monoclinic Ag$_2$CdSiSe$_2$S$_2$ (Pc) was studied in HSE06, where its ΔH$_f$ equals -0.53 eV atom⁻¹.

monoclinic ZrWSe$_4$ (P2/m) was studied in rVV10, where its ΔH$_f$ equals -0.71 eV atom⁻¹.

Within SevenNet-0 (machine-learned potential), BaAg2SiS3Se (Cm) is found to have a ΔH$_f$ of -0.89 eV atom⁻¹.

Within PBEsol, NiAu2Zn (P4/mmm) is found to have a ΔH$_f$ of -0.15 eV atom⁻¹.

Within PBEsol, trigonal Hf$_2$Ta$_3$VC$_6$ (P$\bar{3}$m1) is found to have a ΔH$_f$ of -0.77 eV atom⁻¹.

tetragonal HfAlC$_2$ (P4/mmm) was studied in r²SCAN-L, where its ΔH$_f$ equals -0.19 eV atom⁻¹.

Within PBEsol, Rh3AgGa2 (P2/m) (remark: doubtful: it relaxed to a cell whose proportions differ from the given one's by over 8%) is found to have a ΔH$_f$ of -0.40 eV atom⁻¹.

Within r2SCAN, cubic TaAlAg$_4$ (F$\bar{4}$3m) is found to have a ΔH$_f$ of 0.55 eV atom⁻¹.